First-principles data

Crystal; Case; Method; Remark; Result
a-In–Ga–Zn–O with cation ratio In:Ga:Zn = 3:1:1; "O atom (bonded to 2 In and 1 Ga; 2.52 Å from the defect) at an O vacancy holding one H (charge -1; as H on metal; the missing O was bonded to 2 In and 1 Zn; nearest metals Ga at 1.1 Å, Zn at 1.8 Å, Zn at 2.0 Å, In at 3.3 Å and Zn at 3.4 Å)"; LAK on r2SCAN geometries; "such values missed their lab check; a learned potential made the glass; it may ionize in a larger cell; metals trap two of the electrons, and in HSE06 such forms are almost never as stable as charge +1"; ¹⁷O C_Q 4.94 MHz
a-Ga-Zn-O (cation ratio Ga:Zn = 1:1); "O atom (bonded to 4 Zn; 3.89 Å from the defect) at interstitial H (charge -1; as a hydroxyl; nearest metals Ga at 2.4 Å, Ga at 2.5 Å, Zn at 2.5 Å, Ga at 2.7 Å and Ga at 2.9 Å)"; r²SCAN; "such values missed their lab check; a learned potential made the glass; metals trap two of the electrons, and in HSE06 such forms are almost never as stable as charge +1; includes a lasting rearrangement of the glass; the sign means little, as η is near 1"; "¹⁷O C_Q 1.58 MHz; EFG asymmetry parameter η 0.95"
amorphous InGaZnO4 (cooled at 3 K/ps); "O atom (bonded to 1 In, 1 Ga and 2 Zn; 3.11 Å from the defect) at an O vacancy holding one H (charge +1; as H on metal; the missing O was bonded to 1 In, 1 Ga and 2 Zn; nearest metals Ga at 1.9 Å, Zn at 2.1 Å, Zn at 2.5 Å, In at 2.6 Å and Ga at 3.5 Å)"; LAK on r2SCAN geometries; "such values missed their lab check; a learned potential made the glass"; ¹⁷O C_Q 2.22 MHz
amorphous In-Ga oxide (In:Ga = 2:1); "O atom (bonded to 1 In and 2 Ga; 3.68 Å from the defect) at interstitial H (charge +1; as a hydroxyl; nearest metals Ga at 2.5 Å, Ga at 2.6 Å, Ga at 2.6 Å, In at 2.8 Å and In at 2.9 Å)"; r²SCAN; "such values missed their lab check; a learned potential made the glass"; "¹⁷O C_Q 4.21 MHz; EFG asymmetry parameter η 0.71"
non-crystalline Ga₂O₃; "O atom (bonded to 3 Ga; 3.06 Å from the defect) at an O vacancy (charge +2; the missing O was bonded to 3 Ga; nearest metals Ga at 1.9 Å, Ga at 2.0 Å, Ga at 2.1 Å, Ga at 2.7 Å and Ga at 2.9 Å)"; HSE06 on r2SCAN geometries; "such values missed their lab check; a learned potential made the glass"; ¹⁷O C_Q 5.63 MHz
a-Ga-Zn-O (cation ratio Ga:Zn = 1:5); O atom (bonded to 4 Zn at 1.91 to 2.03 Å), no defects, quench #2; LAK on r2SCAN geometries; "such values missed their lab check; a learned potential made the glass"; ¹⁷O C_Q 1.95 MHz
a-In–Ga–Zn–O with cation ratio In:Ga:Zn = 5:1:6; O atom (bonded to 2 In and 2 Zn at 1.99 to 2.15 Å) (the lower in coupling of 2 such), no defects, quench #2; HSE06 on r2SCAN geometries; "such values missed their lab check; a learned potential made the glass"; ¹⁷O C_Q -2.72 MHz
amorphous In-Ga-Zn oxide (In:Ga:Zn = 2:1:1); "O atom (bonded to 2 In, 1 Ga and 1 Zn; 3.72 Å from the defect) at an O vacancy (charge +2; the missing O was bonded to 3 In and 1 Zn; nearest metals In at 2.2 Å, In at 2.2 Å, In at 2.4 Å, Zn at 2.9 Å and In at 3.6 Å)"; LAK on r2SCAN geometries; "such values missed their lab check; a learned potential made the glass; includes a lasting rearrangement of the glass"; ¹⁷O C_Q 1.22 MHz
amorphous In-Ga-Zn oxide (In:Ga:Zn = 1:1:2); "O atom (bonded to 2 In and 2 Zn; 3.44 Å from the defect) at interstitial H (charge +1; as a hydroxyl; nearest metals Zn at 2.4 Å, Zn at 2.6 Å, Zn at 2.9 Å, In at 2.9 Å and In at 3.4 Å)"; LAK on r2SCAN geometries; "such values missed their lab check; a learned potential made the glass"; ¹⁷O C_Q 1.85 MHz
a-In–Ga–Zn–O with cation ratio In:Ga:Zn = 1:3:6; O atom (bonded to 2 Ga and 1 Zn at 1.84 to 2.02 Å), no defects, quench #3; HSE06 on r2SCAN geometries; "such values missed their lab check; a learned potential made the glass"; ¹⁷O C_Q 5.62 MHz
a-In–Ga–Zn–O with cation ratio In:Ga:Zn = 4:2:3; "O atom (bonded to 3 In; 2.62 Å from the defect) at an O vacancy holding one H (charge +1; as H on metal; the missing O was bonded to 2 In and 2 Ga; nearest metals Ga at 1.8 Å, Ga at 2.1 Å, In at 2.5 Å, In at 2.5 Å and Zn at 3.2 Å)"; HSE06 on r2SCAN geometries; "such values missed their lab check; a learned potential made the glass"; ¹⁷O C_Q 5.94 MHz
a-In–Ga–Zn–O with cation ratio In:Ga:Zn = 1:3:2; "O atom (bonded to 2 Ga and 1 Zn; 3.86 Å from the defect) at an O vacancy holding one H (charge -1; as H on metal; the missing O was bonded to 1 In and 2 Ga; nearest metals Ga at 1.5 Å, Ga at 1.7 Å, In at 2.7 Å, Zn at 3.1 Å and In at 3.5 Å)"; HSE06 on r2SCAN geometries; "such values missed their lab check; a learned potential made the glass; metals trap two of the electrons, and in HSE06 such forms are almost never as stable as charge +1"; ¹⁷O C_Q 5.32 MHz